TaNi₅ (F-43m) was studied in SevenNet-l3i5 (machine-learned potential), where its VRH shear modulus G equals 59.49 GPa, its E_Hill equals 162.4 GPa, its C11 equals 269.1 GPa, its C12 equals 166.0 GPa, its C44 equals 65.43 GPa and its isotropic Poisson ratio (VRH) equals 0.365.
Within PET-MAD-S 1.6+D3(BJ) (machine-learned potential), ordered In₀.₇₅Ga₀.₂₅As₀.₇₅Sb₀.₂₅ (Cm) is found to have a VRH shear modulus G of 25.60 GPa, an E_Hill of 66.38 GPa, an isotropic Poisson ratio (VRH) of 0.297, an empirical Vickers hardness estimate of 3.865 GPa, a longitudinal wave speed c_L in a polycrystal of 3.969 km/s and a transverse acoustic velocity v_T in polycrystalline form of 2.134 km/s.
FePd₃Ag (Cmcm) was studied in EAM (force field), where its VRH shear modulus G equals 49.03 GPa, its E_Hill equals 134.4 GPa, its isotropic Poisson ratio (VRH) equals 0.370, its longitudinal wave speed c_L in a polycrystal equals 4.650 km/s, its transverse acoustic velocity v_T in polycrystalline form equals 2.111 km/s and its elastic-constant Debye temperature T_D equals 290.1 K.
Y₅Sn₃N₈ (R-3m) was studied in PET-MAD-S 1.6 (machine-learned potential), where its VRH shear modulus G equals 100.2 GPa, its E_Hill equals 237.1 GPa, its C11 equals 258.6 GPa, its C12 equals 52.65 GPa, its C13 equals 59.91 GPa and its C33 equals 261.5 GPa.
NbIrSi (F-43m) (keeping the NbIrGe lattice) was studied in PET-OMat-S (machine-learned potential), where its VRH shear modulus G equals 85.40 GPa, its E_Hill equals 222.6 GPa, its C11 equals 284.5 GPa, its C12 equals 140.4 GPa, its C44 equals 95.71 GPa and its isotropic Poisson ratio (VRH) equals 0.303.
Within PET-MAD-S 1.6+D3(BJ) (machine-learned potential), ordered Mg₀.₄Hg₀.₂Zn₀.₄Te (I-4m2) is found to have a VRH shear modulus G of 16.77 GPa, an E_Hill of 44.44 GPa, a C11 of 69.24 GPa, a C12 of 20.92 GPa, a C13 of 35.26 GPa and a C33 of 58.51 GPa.
Within MACE-MPA-0 (machine-learned potential), GdYO₄ (C2/m) (ordered C2/m structure with 64% unlike-atom pairs) is found to have a VRH shear modulus G of 48.78 GPa, an E_Hill of 132.0 GPa, a highest Gamma-point phonon wavenumber of the calculated cell of 874.8 cm^-1, an energy relative to the ordered Cm structure of -0.229 meV per atom, an isotropic Poisson ratio (VRH) of 0.353 and a longitudinal wave speed c_L in a polycrystal of 5.817 km/s.
Within PET-OMat-S (machine-learned potential), FeCo₁₀Ni (Pmm2) is found to have a VRH shear modulus G of 89.23 GPa, an E_Hill of 210.1 GPa, an isotropic Poisson ratio (VRH) of 0.177, a longitudinal wave speed c_L in a polycrystal of 5.030 km/s, a transverse acoustic velocity v_T in polycrystalline form of 3.150 km/s and an elastic-constant Debye temperature T_D of 466.9 K.
Si6H22N2O6P2 (P21/c) was studied in MACE-MPA-0+D3(BJ) (machine-learned potential) (remark: doubtful: it relaxed to a cell whose proportions differ from the given one's by over 8%), where its VRH shear modulus G equals 6.02 GPa, its E_Hill equals 15.69 GPa and its isotropic Poisson ratio (VRH) equals 0.304.
Rb₂MgCaF₆ (Fm-3m) was studied in PET-MAD-S 1.6 (machine-learned potential), where its VRH shear modulus G equals 34.15 GPa, its E_Hill equals 86.95 GPa, its C11 equals 123.7 GPa, its C12 equals 33.96 GPa, its C44 equals 28.42 GPa and its isotropic Poisson ratio (VRH) equals 0.273.
Within MACE-MPA-0 (machine-learned potential), Co₂In (C2/m) is found to have a VRH shear modulus G of 36.54 GPa, an E_Hill of 99.42 GPa, an isotropic Poisson ratio (VRH) of 0.360, a longitudinal wave speed c_L in a polycrystal of 4.302 km/s, a transverse acoustic velocity v_T in polycrystalline form of 2.011 km/s and an elastic-constant Debye temperature T_D of 278.0 K.
Co₂BiSbO₈ (Immm) was studied in MACE-MPA-0 (machine-learned potential), where its VRH shear modulus G equals 57.63 GPa, its E_Hill equals 149.2 GPa, its isotropic Poisson ratio (VRH) equals 0.294, its longitudinal wave speed c_L in a polycrystal equals 5.401 km/s, its transverse acoustic velocity v_T in polycrystalline form equals 2.915 km/s and its elastic-constant Debye temperature T_D equals 425.9 K.
Mg3HgZn2S6 (P1) (P1 order with 50% unlike pairs) was studied in PET-MAD-S 1.6 (machine-learned potential), where its VRH shear modulus G equals 22.38 GPa, its E_Hill equals 60.01 GPa, its highest Gamma-point phonon wavenumber of the calculated cell equals 373.5 cm^-1, its configurational energy relative to the ordered Cm structure containing 33% unlike pairs equals -0.086 meV per atom, its isotropic Poisson ratio (VRH) equals 0.341 and its longitudinal wave speed c_L in a polycrystal equals 4.985 km/s.
Ba₃Sc₂ZrO₉ (P-3m1) was studied in MACE-MPA-0 (machine-learned potential), where its VRH shear modulus G equals 54.26 GPa, its E_Hill equals 141.8 GPa, its C11 equals 191.2 GPa, its C12 equals 82.81 GPa, its C13 equals 92.92 GPa and its C33 equals 179.4 GPa.
Ge4Sn2STe5 (P3m1) was studied in PBEsol, where its VRH shear modulus G equals 29.77 GPa, its E_Hill equals 72.64 GPa, its C11 equals 97.67 GPa, its C12 equals 20.95 GPa and its C13 equals 27.57 GPa.
CrPt₄CoP (P4/mmm) was studied in r2SCAN (remark: doubtful), where its VRH shear modulus G equals 77.70 GPa, its E_Hill equals 207.3 GPa, its C11 equals 296.0 GPa, its C12 equals 206.2 GPa, its C13 equals 141.6 GPa and its C33 equals 307.8 GPa.
L1₁-ordered PtCu was studied in SevenNet-l3i5 (machine-learned potential), where its VRH shear modulus G equals 57.16 GPa, its E_Hill equals 155.3 GPa, its C11 equals 289.7 GPa, its C12 equals 151.4 GPa, its C13 equals 116.8 GPa and its C33 equals 296.4 GPa.
Within PET-MAD-S 1.6 (machine-learned potential), ordered Sn₃.₅Si₀.₅Pb₃ (R3m) is found to have a VRH shear modulus G of 15.31 GPa, an E_Hill of 40.46 GPa, a C11 of 60.86 GPa, a C12 of 27.42 GPa, a C13 of 24.31 GPa and a C33 of 65.57 GPa.
Within SevenNet-0 (machine-learned potential), CuGeF₆ (P3) is found to have a VRH shear modulus G of 15.33 GPa, an E_Hill of 38.80 GPa, a highest Gamma-point phonon wavenumber of the calculated cell of 637.0 cm^-1, an energy relative to the ordered R-3 structure of 53.50 meV per atom, an isotropic Poisson ratio (VRH) of 0.266 and a longitudinal wave speed c_L in a polycrystal of 3.440 km/s.
K₄PtP₂ (R-3m) was studied in PET-OMat-S (machine-learned potential), where its VRH shear modulus G equals 7.73 GPa, its E_Hill equals 20.13 GPa, its C11 equals 29.54 GPa, its C12 equals 11.69 GPa, its C13 equals 8.97 GPa and its C33 equals 34.53 GPa.
SrTeWO6 (P3) (on the lattice of BaTeWO6) was studied in PBEsol, where its VRH shear modulus G equals 24.36 GPa, its E_Hill equals 62.26 GPa, its C11 equals 112.4 GPa, its C12 equals 58.95 GPa and its C13 equals 19.49 GPa.
Within MACE-MPA-0 (machine-learned potential), CaIrIn (Pnma) is found to have a VRH shear modulus G of 29.32 GPa, an E_Hill of 78.17 GPa, an isotropic Poisson ratio (VRH) of 0.333, a longitudinal wave speed c_L in a polycrystal of 3.701 km/s, a transverse acoustic velocity v_T in polycrystalline form of 1.851 km/s and an elastic-constant Debye temperature T_D of 219.1 K.
PbZrN2 (R-3m) (on the lattice of CaZrN2) was studied in PET-OMAD-S (machine-learned potential), where its VRH shear modulus G equals 104.2 GPa, its E_Hill equals 273.5 GPa, its C11 equals 379.6 GPa, its C12 equals 157.5 GPa, its C13 equals 186.5 GPa and its C33 equals 368.4 GPa.
Within r2SCAN, ordered Mg₀.₇₅Hg₀.₂₅Se (Pmm2) is found to have a VRH shear modulus G of 16.70 GPa, an E_Hill of 45.09 GPa, an isotropic Poisson ratio (VRH) of 0.350, a longitudinal wave speed c_L in a polycrystal of 3.995 km/s and a transverse acoustic velocity v_T in polycrystalline form of 1.919 km/s.
Within PBEsol, LaGeBi₂ (P4/mmm) is found to have a VRH shear modulus G of 27.24 GPa, an E_Hill of 71.37 GPa, a C11 of 91.12 GPa, a C12 of 52.89 GPa, a C13 of 48.63 GPa and a C33 of 82.64 GPa.
Zr₄CrAlN₂ (P-6m2) was studied in MACE-MPA-0 (machine-learned potential), where its VRH shear modulus G equals 58.12 GPa, its E_Hill equals 144.7 GPa, its C11 equals 205.0 GPa, its C12 equals 63.78 GPa, its C13 equals 46.06 GPa and its C33 equals 144.4 GPa.
Within PET-OMat-S (machine-learned potential), Zr₄Ti₃Al₅V₄ (I4mm) is found to have a VRH shear modulus G of 46.20 GPa, an E_Hill of 121.6 GPa, a C11 of 162.1 GPa, a C12 of 72.60 GPa, a C13 of 93.59 GPa and a C33 of 145.5 GPa.
La2Ni2SnSiN2 (P4mm) was studied in PET-OMat-S (machine-learned potential), where its VRH shear modulus G equals 52.51 GPa, its E_Hill equals 136.9 GPa, its C11 equals 157.0 GPa, its C12 equals 86.74 GPa, its C13 equals 88.19 GPa and its C33 equals 214.5 GPa.
Within PET-OMat-S (machine-learned potential), K₂CaMnV₂O₈ (P-3m1) is found to have a VRH shear modulus G of 24.80 GPa, an E_Hill of 65.92 GPa, a C11 of 118.0 GPa, a C12 of 40.83 GPa, a C13 of 26.59 GPa and a C33 of 156.6 GPa.
Within PET-MAD-S 1.6+D3(BJ) (machine-learned potential), Zr₂TiS₃Se₃ (R3) is found to have a VRH shear modulus G of 23.68 GPa, an E_Hill of 58.46 GPa, a C11 of 128.4 GPa, a C12 of 27.66 GPa, a C13 of 9.49 GPa and a C33 of 39.18 GPa.
CaAgPb₂ (P4/nmm) was studied in r2SCAN, where its VRH shear modulus G equals 13.61 GPa, its E_Hill equals 37.05 GPa, its C11 equals 66.97 GPa, its C12 equals 36.04 GPa, its C13 equals 34.15 GPa and its C33 equals 59.24 GPa.
Within GFN1-xTB (tight binding), Ge3Sn8C (P3m1) (remark: doubtful: it relaxed to a cell whose proportions differ from the given one's by over 8%) is found to have a VRH shear modulus G of 11.89 GPa, an E_Hill of 33.79 GPa, a C11 of 89.71 GPa, a C12 of 63.94 GPa, a C13 of 58.66 GPa and a C33 of 96.62 GPa.